Simulation summary

HSE06 on r2SCAN geometries run on amorphous InGaZnO4 of low density (4.75 g/cm³), O atom (bonded to 1 Ga and 2 Zn; 3.62 Å from the defect) at an O vacancy (charge +2; the missing O was bonded to 1 In and 2 Ga; nearest metals In at 2.5 Å, Ga at 2.6 Å, Ga at 2.8 Å, Zn at 3.3 Å and Zn at 3.3 Å) (remark: such values missed their lab check; a learned potential made the glass) finished: ¹⁷O QCC (C_Q) = 5.31 MHz